Simulation summary

Crystal	Symmetry	System	Theory	Si–N bond length at the defect [Å]
beta-trisilicon tetranitride	No. 176	Va_N-Si_N complex, charge +1, C1 symmetry	PBEsol at r²SCAN's lattice	1.946